Computed values

[DFT (r2SCAN)] HfAs2O5 (Pbcn): Fröhlich coupling α of the holes = 2.60, binding of the holes' large polaron = 193.7 meV, mass of the holes' large polaron = 2.079 mₑ, electronic permittivity behind the polarons = 4.15, static permittivity behind the polarons = 13.0, mean energy of the longitudinal polar phonons = 71 meV
[r²SCAN+rVV10] Be6BPO4N4 (Pmn21): Fröhlich coupling α of the holes = 1.98, binding of the holes' large polaron = 278.1 meV, mass of the holes' large polaron = 2.552 mₑ, static permittivity behind the polarons = 7.6, mean energy of the longitudinal polar phonons = 137 meV